mBEEF gives orthorhombic NH4Br (space group Imm2, #44) a calculated electronic band gap of 5.07 eV.
HSE06 hybrid DFT gives Ga3AlBN5 (space group R3m) a calculated electronic band gap of 3.82 eV.
DFT-LDA gives tetragonal ordered ZrSiTe0.5Se0.5 (space group P4mm, #99) (+1% (110) biaxial strain) a calculated electronic band gap of 0.00 eV.
HSE06 hybrid DFT predicts that trigonal TiTa5C6 (titanium tantalum carbide) (space group P-3m1, #164) has a calculated electronic band gap of 0.00 eV.
HSE06 hybrid DFT predicts that tetragonal intermetallic Ti3In (space group I4/mmm, #139) (+2% strain applied along the [001] axis) has a calculated electronic band gap of 0.00 eV.
B3PW91 predicts that monoclinic ordered Na0.5Li1.5SrO2 (space group Cm, #8) has a calculated electronic band gap of 5.44 eV.
optPBE-vdW gives LuScCu2O2Te2 (space group P4mm) a calculated electronic band gap of 0.58 eV.
HSE06 hybrid DFT gives tetragonal Sc2GeSi2 (space group P4/mbm, #127) a calculated electronic band gap of 0.00 eV.